Simulation summary

Q: What does DFT (r2SCAN) give for a (010)-oriented LaAsS surface (space group Pnma) (slab thickness = 3.9 Å) (remark: doubtful)?
A: The work function Φ is 4.91 eV.

Q: What does r2SCAN+SOC give for Sc₅Si₂Te₂ (space group Cmce) (remark: doubtful: it includes the strain energy of another functional's geometry)?
A: The ΔHf is -1.08 eV/atom.

Task: estimate the hybrid DFT (HSE06) result for the (010) surface of VWMo2Si8 (space group Cmm2) (3.9 Å film) (remark: doubtful: it includes the strain energy of another functional's geometry).
Answer: E_surf 2.65 J m⁻²

Q: What does DFT-PBEsol give for substitutional Ag on the Mo site (8-fold site) in Nb₃WMo₂Co₇ (space group R3m) (on 1 of 8 sublattice sites)?
A: The substitution energy is 2.09 eV.

Q: What does r2SCAN+rVV10 give for Nb₄CoRh₃ (space group Fmm2)?
A: The DOS within ~0.4 eV of EF is 0.956 states/eV per atom.

Q: What does DFT-PBEsol give for Cl substituting for S in Rb4SSe (space group P4/mmm) (12.5% Cl) (remark: doubtful: the moment doesn't fit the electron count, so bands are partly filled on this k-mesh)?
A: The total magnetization of the cell is 0.750 μB and the maximum atom-resolved spin moment is 0.015 μB.

Task: estimate the vdW-DF result for Ta₂RuCN₂ (space group Pm).
Answer: DOS within ~0.4 eV of EF 0.542 states/eV per atom

Task: estimate the HSE12 result for a (110)-oriented Zr₅Ti₄Ir₄ surface (space group I4/m) (slab thickness = 22.4 Å) (remark: doubtful: it includes the strain energy of another functional's geometry).
Answer: E_surf 2.32 J m⁻²

Q: What does PET-MAD-S 1.6 (machine-learned potential) give for a (0001)-oriented NbMo₃ surface (space group R3̄m) (slab thickness = 5.5 Å)?
A: The E_surf is 3.04 J m⁻².

Task: estimate the DFT-PBEsol result for a neutral vacant Au site in Pd₅AuIn₄ (space group P4/mmm) (supercell of 40 atoms).
Answer: DOS within ~0.4 eV of EF 0.343 states/eV per atom

Task: estimate the r2SCAN+rVV10 result for substitutional Mn on the Ni site in Cu3Au-type Ni₃In (with 4.17% manganese).
Answer: DOS within ~0.4 eV of EF 0.722 states/eV per atom, spin polarisation of the electronic states near the Fermi level -43.41 %, total magnetization of the cell 10.07 μB and maximum atom-resolved spin moment 3.781 μB

Task: estimate the DFT (r2SCAN) result for a neutral Co vacancy in TaMoRh3Co3 (space group P-6m2) (24-atom cell).
Answer: DOS within ~0.4 eV of EF 0.698 states/eV per atom, spin polarisation of the electronic states near the Fermi level -26.19 %, total magnetization of the cell 10.32 μB and maximum atom-resolved spin moment 1.560 μB

Task: estimate the vdW-DF2 result for TaMoS₃Te (space group Imm2).
Answer: DOS within ~0.4 eV of EF 0.334 states/eV per atom

Q: What does DFT-PBEsol give for a (110) film of Na2LiCoH6 (about 7 Å thick, with F for the outermost H)?
A: The conduction band minimum below the vacuum level is 4.21 eV.

Task: estimate the DFT-PBEsol result for a (110)-oriented FePd₂Cu surface (space group P4/mmm) (slab thickness = 5.8 Å).
Answer: DOS within ~0.2 eV of EF 0.711 states/eV per atom and maximum atom-resolved spin moment 3.230 μB

Task: estimate the DFT (r2SCAN) result for Ti₂CoAl₂ (space group I4mm).
Answer: lattice constant a 2.799 Å and c 18.45 Å

Q: What does HSEsol give for a neutral La-on-Ni antisite (site 1 of 3) in La₂Ni₄AgP₃ (space group P4̄m2) (supercell of 30 atoms)?
A: The DOS within ~0.4 eV of EF is 0.290 states/eV per atom.

Task: estimate the hybrid DFT (HSE06) result for a neutral vacant O site (site 3 of 8) in Ti₃SiO₈ (space group Pm) (supercell of 24 atoms) (remark: doubtful).
Answer: calculated maximum gap around the Fermi energy 2.442 eV

Q: What does SG4 give for a (100)-oriented Sc₂ZnAl₂ surface (space group P4/mbm) (slab thickness = 9.8 Å)?
A: The DOS within ~0.2 eV of EF is 0.900 states/eV per atom.

Q: What does DFT (r2SCAN) give for a (110)-oriented Cu₂O₃ surface (space group Fdd2) (slab thickness = 11.2 Å)?
A: The mean nearest-neighbour (NN) spacing is 1.813 Å, the z_max − z_min of the slab's atomic positions is 10.56 Å and the shortest interatomic distance is 1.766 Å.

Q: What does vdW-DF3-opt1 give for Mg₂Ga₂Al₃ (space group C2/m) (remark: doubtful: it includes the strain energy of another functional's geometry)?
A: The ΔHf is -0.07 eV/atom.

Task: estimate the PET-OMat-S (machine-learned potential) result for a (110)-oriented HfZrAg surface (space group I4mm) (slab thickness = 6.8 Å).
Answer: E_surf 1.68 J m⁻²

Task: estimate the r2SCAN+rVV10 result for SnGeHf₂Br₁₂ (space group C2/m).
Answer: avg. distance from Sn to its 6 NNs 2.934 Å and avg. distance from Ge to its 6 NNs 2.788 Å

Task: estimate the MACE-MPA-0+D3(BJ) (machine-learned potential) result for a (100)-oriented Zr₂N₂O surface (space group C2/m) (slab thickness = 9.5 Å).
Answer: E_surf 1.63 J m⁻²